When MgScPdCu (space group F4̄3m) is calculated with revTPSS, the mean atomic volume is 16 Å3/atom. When Al₃P₂As (space group I4̄m2) (+2% biaxial strain in the (001) plane) is calculated with LDA, the mean atomic volume is 21 Å3/atom. We ran r2SCAN on ZnRh₂Pt (space group I4/mmm) (remark: doubtful: the average over energy may be far from the value at the Fermi level itself, and can even change the other way) and found that its density of states within about 0.2 eV of the Fermi energy is 0.986 states/eV per atom. When Ba₂ZnAl₇ (space group P4̄m2) is calculated with HSE06, the lowest ω_opt(Γ) (< 0 if imaginary) is 46.26 1/cm. We ran r2SCAN+rVV10 on Rh₂AlSi₂ (space group P3̄m1) (on the lattice of Ni2AlSi2) and found that its computed VBM–CBM gap is 0.0 eV. We ran r2SCAN on InAl₆N₇ (space group R3m) and found that its static εr is 9. When P₄SeS (space group P1̄) is calculated with r2SCAN+rVV10, the computed VBM–CBM gap is 0.6 eV. We ran r2SCAN on NaCaLaBr₆ (space group P3) and found that its lowest ω_opt(Γ) (< 0 if imaginary) is 50.06 1/cm, its relative permittivity εr (electronic contribution, averaged over directions) is 3.816, its n_avg (long-wavelength limit, mean over directions) is 1.954 and its extraordinary minus ordinary refractive index is 0.040. We ran MACE-MPA-0 (machine-learned potential) on In3YSb2Se6 (space group Cm) (remark: without LO-TO splitting) and found that its highest-frequency Γ mode without LO–TO splitting is 177 1/cm. When Pb₂MnO₂Cl₂ (space group I4/mmm) is calculated with r2SCAN+rVV10, the mean atomic volume is 19 Å3/atom. When Al3B2As5 (space group R3m) (-1.2% biaxial strain in the (10-10) plane) is calculated with MS0, the mean atomic volume is 19 Å3/atom. When Cd₅Hg₃Se₄Te₄ (space group R3m) is calculated with MACE-MPA-0 (machine-learned potential) (remark: without LO-TO splitting), the highest-frequency Γ mode without LO–TO splitting is 171 1/cm.